DFT results

When a single Os atom adsorbed on clean InP(110) is calculated with r2SCAN+rVV10 (remark: this method missed its lab check on metal adatoms; a lower site may have been missed; the adatom is metastable, as it's lower once it enters or rearranges the surface), the adsorption energy from the free atom (negative if bound) is -3.944 eV. When a Ga atom (bonded to 3 Cu of the surface) of reacted GaI3 (split into GaI (on Cu) and 2 × I (on Cu)) on pristine copper (111) substrate (at a coverage of 1.14/nm²) is calculated with RPBE ΔSCF on r2SCAN+rVV10 geometries (remark: its lab check passed, but had no case like this; its calibration, in a metal, may not carry over; other products may be lower), the core-level Ga 2p3/2 binding energy (from the Fermi level, calibrated to one measured line) is 1116.60 eV.